Computed values

compound  symmetry  system  functional  remark  result
cleavage of the Sc–N bond by aqueous HF2⁻ in the ScCl2(H2O)-NHSc(OH)2(H2O) cluster model of ScN  -  extra explicit waters: 3, etchant: 1 M, path: new group binds to the metal first  PBE0-D3(BJ)/SMD//B3LYP-D4  this method missed its lab check; the change with temperature is unreliable; rough, as its top isn't a saddle; the metal has fewer neighbors than in many solids, so may react far more easily than its film; the metal may hold too few waters; ωB97M-V's barriers on metals are below measured ones; forms with a further bridge, which can be much lower, were left out  log10 of the Eyring rate per bond in s⁻¹ (80 °C, 1 mol/L of etchant) 5.4
isolated slab with 6 metal-atom layers built from bulk ferroelectric Pca21 ZrO2 in the (001) orientation  -  polarization along c, 1×2 cell, OH⁻-capped positive face and H⁺-capped negative face with 2 of each per cell, 1 La replacing Zr and 1 F replacing O per 53 Å² cell, dopants at the film center  r2SCAN+rVV10  not checked against measurements  mean effective coordination number of La 6.1; mean bond length of La 2.375 Å; mean Bader charge of La 2.15 e; mean number of cations bound to F 2; mean bond length of F 2.170 Å; mean Bader charge of F -0.81 e
Ir(CH2CHCH2)(CO)3* → Ir(CH2CHCH)(CO)3* + H* on Ir(111) precovered with 5.6 NH/nm²  -  slab area 1.61 × 10⁻¹⁴ cm² per cell  harmonic transition-state theory on optB88-vdW//rev-vdW-DF2  the same calculation in rev-vdW-DF2 missed its lab check on clean surfaces' barriers; the layer has a lower arrangement that the search missed; the barrier may be far too high, as the path may not begin at the reactant's lowest pose; the layer rearranges into a higher form than its reference, and a lower one may exist; the search may have missed a lower arrangement of the layer; may be too fast, as any rise to the separated fragments isn't counted  log10 of the reaction probability per collision from the gas (300 °C, if the layer doesn't block it) 0.0
anatase TiO2  I41/amd  vacancy of Ti, net spin 2 μB at charge 0 and 1 μB at charge -1, in a metastable form at charge 0  DD-r2SCAN  one charge is never the lowest (negative U); one vibration describes it poorly; the host also self-traps holes; from an extrapolated curve; such barriers missed their lab check, and real ones can be far lower  classical capture barrier from the configuration-coordinate curves (hole capture at charge -1) 0.00 eV; Marcus capture barrier (hole capture at charge -1) 0.02 eV
Ag diffusion in Cu (bulk)  -  -  rev-vdW-DF2  the same calculation in r2SCAN missed its lab check  migration barrier of the pair of substitutional Ag and a vacancy on Cu sites 0.72 eV
monoclinic hafnium(IV) oxide  P21/c  C dopant on an O site, threefold-coordinated O site, -2 charge state  PBEsol (partly with r2SCAN force constants) + T-matrix  not checked against measurements; the defect's scattering is probably a little low; a charged defect's resonance can depend on the cell's size; the host's anharmonic force constants fit less well than usual  lowest resonant phonon-scattering frequency (sharp or broad, from the scattering phase shifts) 7.9 THz
substitutional B on a threefold-coordinated Si site with three Si neighbors near the HfO2/Si(001) interface  -  depth 0.7 Å in the Si, lower (001) face against HfO2, interface 2  DFT-HSE06  one site in one model  net spin moment (charge state -2) 0.00 μB; length of the B atom's shortest bond, to Si (charge state -2) 2.015 Å; intrinsic atomic orbital (IAO) charge of the B atom (charge state -2) -1.01 e
WO3  P21/c  Ba on W's site  DFT-HSE06  a further charge may be stable  highest stable charge 0.00 e; lowest stable charge -4 e